Computed values

Q: What does r2SCAN+rVV10 give for a 4-atom In cluster on Ru(0001) (lowest heaped or upright form) (remark: the program warned about an electronic state)?
A: The smallest In-In separation within the cluster is 2.87 angstrom, the shortest distance to a surface Ru atom is 2.59 angstrom, the Bader charge transfer from the cluster to the support (positive when the cluster loses electrons) is 0.89 e, the net spin magnetization of the cluster by Hirshfeld partitioning is 0.0 μB and the binding energy of the cluster to the surface, relative to the free cluster in the same frozen geometry (positive if bound) is 8.61 eV.